Simulation summary

1. H interstitial defect in the vicinity of the monoclinic ZrO2(001)/a-SiO2 interface, distance to interface 1 = 6.3 Å, in a-SiO2, CN(O) = 1 at q = +1, CN(Si) = 1 at q = -1: r2SCAN (remark: one site in one model; a metastable level in HSE06; the same calculation in HSE06 missed its lab check) trap level Et(+1/0) above EV of monoclinic ZrO2 3.77 eV